Calculated properties

monoclinic MgHgZnCdTe$_4$ (space group Cm), -1% biaxial strain in the (010) plane by PBEsol => calculated smallest direct gap 0.598 eV
r-BN, +2% uniaxial strain along [11-20] by rev-vdW-DF2 (remark: doubtful: two programs disagree under rev-vdW-DF2) => lattice thermal conductivity along the c axis at 300 K 9.581 W/(m K) [observed: unstrained BN (hexagonal, P63/mmc): thermal conductivity 1.7 W/(m K) (polycrystal, along c, 298 K, pyrolytic BN, textured)]
corundum-type Ga$_2$O$_3$, -3.6% biaxial strain in the (10-10) plane by HSE06 => calculated smallest direct gap 5.083 eV [observed: unstrained Ga2O3 (α (corundum), R-3c): smallest direct gap 5.3 eV]
NdCu2Ge2 (space group I4/mmm) by HSE06 => magnetic moment 0.61 μB/atom
tetragonal SbAsO$_4$ (space group I4$_1$md) by MS-B86bl => electron effective mass 0.68 m_e
cubic Fr$_2$KLaI$_6$ (space group Fm-3m) by r2SCAN => volume 54.6 Å³/atom
Zr4In2BO (space group P-3m1) by vdW-DF3-opt2 => density of states within about 0.2 eV of the Fermi level 0.507 states/eV per atom
ullmannite-type IrBiTe by r2SCAN => density 12.39 g/cm³, mean distance to the nearest neighbour 2.706 Å, lattice constant a 6.570 Å, mean distance from the Bi site to its 4 nearest neighbours 2.795 Å [observed: IrBiTe (mayingite, Pa-3): density 12.77 g/cm³ (from X-ray cell)]